DFT results

formula, theory, ideal work of separation (W_sep) [J m-2], minimum interfacial distance [Å], interface dipole Δ [eV]
"cubic GaP(100) covered by perovskite CaSnO3(010), coincidence cell 2", r2SCAN+rVV10, 1.67, 1.95, -0.183